With r2SCAN+rVV10, we obtain for a surface Zr atom (bonded to 5 O, and to F of the adsorbate; 1.0 Å below the adsorbate-free surface's top heavy atom) beside the adsorbed product of the step WF5* → WF4* + F* (earlier: WF6 dissociates at its bond to F) on bare monoclinic-phase ZrO$_2$ (-111) substrate (surface concentration Γ = 0.75 nm⁻²) (remark: the product may have lower forms) a smallest bonded Zr–O distance of 2.00 Å, a longest Zr–O bond length of 2.20 Å and a bond length between surface Zr and adsorbate F of 2.12 Å.

With HSE06, we obtain for substitutional nitrogen (N_O) near the interface in an amorphous HfO$_2$-on-In$_3$GaZn$_2$O$_8$ stack, both layers amorphous (z = 6.4 Å into amorphous In$_3$GaZn$_2$O$_8$, with z = 0 at interface 1) (remark: one site in one model; a metastable level; the glass itself may hold the carrier; includes a wider rearrangement of the stack; its depth differs with its charge; this method missed its lab check) a trap energy E$_T$ − E$_V$ for the +4/+3 transition, with respect to the a-In$_3$GaZn$_2$O$_8$ valence band of 1.54 eV.

Calculations on a surface O atom (bonded to W of the adsorbate; 4.6 Å above the adsorbate-free surface's top heavy atom) beside reacted WCl6 (split into Cl5OW (with O from the slab, on Al) and Cl (on Al)) on pristine α-Al$_2$O$_3$(0001) (surface concentration Γ = 0.73 nm⁻²) with r2SCAN on r2SCAN+rVV10 geometries (remark: other products may be lower) yield a ground-state QTAIM charge of O of -0.70 e.

Calculations on SiI(OCH$_3$)$_3$ + HI → SiI$_2$(OCH$_3$)$_2$ + CH$_3$OH (gas-phase protonolysis) with PW6B95-D3(BJ)//ωB97X-D3(BJ) (remark: the same calculation in ωB97M-V missed its lab check on activation energies) yield a 298 K activation enthalpy for the singlet channel measured from the separated-reactant asymptote of 74.2 kJ/mol.

Calculations on a gain peak (mostly the antisymmetric deformation of CH3 bonded to N; the lower in wavenumber of 2 such) in the infrared difference spectrum (after less before, reacting groups only, field normal to the surface, 20 cm-1 line width) of the step Ti(NMe2)4 → Ti(NMe2)3* + NMe2* on clean Ir(111) (cell covering 1.0 square nanometres) with r2SCAN+rVV10 (remark: such values missed their lab check in r2SCAN+rVV10; the product may have lower forms) yield a harmonic frequency of 1436 cm-1.

Calculations on Ta$_\text{i}$ in gallium mononitride (N↑ − N↓ equivalent to 0 μB at q = +5 and 1 μB at q = +4) with DD-r2SCAN (remark: the same atoms are lower as another defect; an unsure charge correction; such values missed their lab check) yield a photoluminescence linewidth at 0 K for recombination of a conduction-band electron with the defect in charge state +5 of 0.42 eV.

With ωB97M-V/C-PCM//B3LYP-D4, we obtain for the reaction of the HF$_2$⁻ anion with MoO$_2$(OH)–OMoO$_2$OH (model compound for MoO$_3$) that cleaves the Mo–O linkage in water (3 additional explicit water molecules, 1 M etchant, alternative to the lowest pathway found, incoming group binds to the metal first) (remark: this method missed its lab check; the metal has fewer neighbors than in many solids, so may react far more easily than its film; the metal may hold too few waters; ωB97M-V's barriers on metals are below measured ones; forms with a further bridge, which can be much lower, were left out) a Gibbs free energy barrier at 25 °C (largest rise from the reactants or any preceding minimum) of 45.5 kJ/mol.

With DD-r2SCAN, we obtain for the Li$_\text{Ga}$-V$_\text{O}$ associate in monoclinic gallium sesquioxide (Ga site with 4 O neighbours at a mean 1.84 Å and O site with 3 Ga neighbours at a mean 1.91 Å, magnetic moment 2 μ_B at q = +2 and 1 μ_B at q = +1) (remark: such barriers missed their lab check, and real ones can be far lower) a Marcus barrier for conduction-band electron capture by the +2 charge state of 1.36 eV.

Calculations on the F dopant at the O site of amorphous In-Zn-O with cation ratio In:Zn = 5:1 (on a host O site, original nearest neighbours Zn (1.87 Å), Zn (1.91 Å) and In (2.03 Å)) with HSE06 (remark: a learned potential made the glass; not checked against measurements; one site in one model) yield a Fermi level, counted upwards from the conduction band minimum, at which the ion takes two electrons and parts into a neutral O vacancy and a distant ion (charge +1) of 0.96 eV.

With PBEsol, we obtain for a 2-atom Al cluster on monolayer 1T-SnS2 (unreacted with the surface) (remark: the same calculation in r2SCAN+rVV10 missed its lab check; rests on an intact structure that is metastable against reacting with the surface) a heaped or upright minus flat-lying energy difference of 0.83 eV.

Calculations on Ta on Ru's site in amorphous Ru50Ti50 (mean over sites) with RPBE on r2SCAN geometries (remark: not checked against measurements; a learned potential made the glass) yield a formation energy of the substitutional atom, bulk Ta and Ru references of 0.63 eV.

Calculations on Al on Zn's site next to Li on Zn's site in InGaZnO4 (P2/m) (Ga and Zn ordered in rows, charge +1, spin 1/2, about C1 symmetry, nucleus: Al with 5 O at 1.80 to 2.09 Å, part of the defect, 4.14 Å from the atom with the most spin) with HSE06 yield an aluminum-27 nuclear quadrupole coupling eQV_zz/h of 4.38 MHz, a quadrupole asymmetry parameter of 0.35 and a site spin magnetisation (Voronoi-cell integration) of 0.000 electrons.

Calculations on the second transition state in the aqueous cleavage of the Ge-O bond of Ge(OH)3-OSiH3 (a cluster model of SiGe's oxide) by acid hydrolysis with H3O⁺ (2 further explicit waters, etchant at 1 mol/L, associative path; at this point: H transfer) with ωB97M-V/SMD//B3LYP-D4 yield a WBI of the Ge–O bond to the leaving group of 0.51, an intrinsic atomic orbital (IAO) charge on the Ge center of 1.75 e and an IAO atomic charge on the departing O atom of -0.89 e.

Calculations on the recoil ejection of F from the surface of initially bare W(110), then modified (added F: 14.2 per nm²) (kick along the outward normal to the F atom, which has 2 F-W bonds to the surface and is outermost, 0.85 nm² cell at 0 K) with r2SCAN molecular dynamics (remark: this method missed its lab check on differences between elements' cohesive energies; from the kinematics of one elastic head-on hit from behind, so not a sputtering threshold) yield a min. He ion impact energy for threshold recoil of 9.42 eV, a min. Ne ion impact energy for threshold recoil of 5.42 eV, a min. Ar ion impact energy for threshold recoil of 6.20 eV, a min. Kr ion impact energy for threshold recoil of 8.99 eV, a min. Xe ion impact energy for threshold recoil of 12.3 eV and an electron beam energy at the knock-on threshold of 44.9 keV.

With harmonic transition-state theory on optB88-vdW//rev-vdW-DF2, we obtain for CH$_3$OH* → CH$_3$O* + H* on Ru(0001) with 1.3 2,3-dimethylbutadiene molecules per nm² preadsorbed (1.59 nm² cell, dmbd: 2,3-dimethylbutadiene) (remark: the same calculation in rev-vdW-DF2 missed its lab check on clean surfaces' barriers; any barrier to entering the layer is left out) a log10 of the reactive sticking coefficient at 300 °C, neglecting site blocking by the layer of -1.3.

Calculations on the band of the bend of OH bonded to Si (mixed with the antisymmetric Si-O stretch of OH bonded to Si; the 3rd highest in wavenumber of 3 such; one mode per cell) at the reacting site before the step O-H* + (O)2Hf(C5H5)(NMe2)* → (O)3Hf(C5H5)* + HNMe2 (earlier: HfCp(NMe2)3 binds at O-H and loses NMe2 as HNMe2, then the grafted group loses NMe2 as HNMe2 to another O-H) on a-SiO$_2$ (4.1 OH/nm²) (cell covering 1.5 square nanometres) with PBEsol (remark: not checked against measurements; one small patch, and a learned potential made the glass) yield a per-cell infrared absorption intensity for light polarized normal to the surface of 23 km/mol.

Calculations on a short-circuited TaN(111)/Al$_{0.86}$Sc$_{0.14}$N(0001)/TaN(111) capacitor with a wurtzite film and Ta-terminated electrodes (monodomain ordered-alloy ferroelectric (zigzag minority-cation chains) 8 cation layers thick, B1 TaN constrained to its in-plane lattice, abrupt interfaces) with PBEsol on r2SCAN+rVV10 geometries (remark: the same calculation in HSE06 missed its lab check; an electrode reconstructed) yield a Schottky barrier for electrons Φ$_{Bn}$ (P away from the contact) of 1.51 eV, a Φ$_n$ (P pointing toward the interface) of 1.68 eV, a hole Schottky barrier height with polarization pointing away from the interface of 1.85 eV and a hole SBH at the interface on the head side of the polarization vector of 1.68 eV.

With ωB97M-V//ωB97X-D3(BJ), we obtain for the gas-phase ion-pair formation e⁻ + SnH3(hmds) → SnH2(hmds)⁺ + H⁻ + e⁻ (hmds: bis(trimethylsilyl)amido) (remark: not checked against measurements) a thermodynamic threshold (T = 0 K) of 8.85 eV.

Calculations on the Sc$_\text{Mg}$-Ti$_\text{Mg}$ associate in magnesium monoxide (charge 0, spin 3/2, about C2v symmetry, nucleus: Ti with 6 O at 2.17 to 2.23 Å, part of the defect and with the most spin) with DD-PBE0 on HSE06 geometries (remark: transition-metal guests' couplings missed their lab check; the orbital term is left out, and may be large) yield a dipolar hyperfine constant T for ⁴⁷Ti (A∥ = a$_{iso}$ + 2T) of -2.19 MHz.

Calculations on a Ga atom (bonded to 4 O at 1.81 to 1.95 Å) in amorphous In-Ga-Zn oxide (In:Ga:Zn = 2:3:1) (defect-free, quenched sample 7) with LAK on r2SCAN geometries (remark: such values missed their lab check; a learned potential made the glass) yield a NQCC C_Q for Ga-71 of -26.3 MHz.

Calculations on the aqueous cleavage of the Si-O bond of Si(OH)2-O in the ring Si(OH)2O(SiH2O)3 (a cluster model of SiO2) by two HF (3 additional explicit water molecules, 1 M preassociated etchant, associative pathway) with B3LYP-D4/C-PCM (remark: this method missed its lab check) yield an increase in Gibbs energy at 25 °C across the pair of points setting the barrier in ωB97M-V of 59.3 kJ/mol.

Calculations on Ti-doped antipolar orthorhombic Pbca ZrO$_2$ with 12.5% of the cation sites occupied by Ti (Zr$_{28}$Ti$_4$O$_{64}$ SQS supercell, one configuration, matched to the polar phase's (001) plane at -2% biaxial strain, own lowest-energy orientation) with HSE06 on r2SCAN+rVV10 geometries (remark: not checked against measurements) yield a calculated bandgap (counting any defect levels) of 4.55 eV.

With r2SCAN, we obtain for Ir on Hf's site in HfO2 (Pca21) (remark: the spin is unsure) an unpaired electron number in the q = -5 state of 0.0.

Calculations on an O atom (neighbours Ga at 1.86 Å (which has 4 O), Ga at 1.88 Å (3 O), Ga at 2.00 Å (5 O); 3.51 Å from the defect) at an O vacancy holding one H (charge 0; as H on metal; the missing O was bonded to 2 In and 2 Ga; nearest metals Ga at 1.8 Å, In at 2.0 Å, In at 2.3 Å, Ga at 2.5 Å and Ga at 3.7 Å) in amorphous indium gallium oxide with an atomic In:Ga ratio of 1:2 with r2SCAN (remark: not checked against measurements; a learned potential made the glass; it may ionize in a larger cell; this form is never the stable one in HSE06) yield a ¹⁷O isotropic hyperfine coupling constant of -47.4 MHz, a smallest-magnitude principal component of the oxygen-17 hyperfine interaction of -36.9 MHz, a principal value of A(¹⁷O) with the second-largest magnitude of -37.1 MHz and a ¹⁷O hyperfine coupling A$_{zz}$ (largest-magnitude principal value) of -68.3 MHz.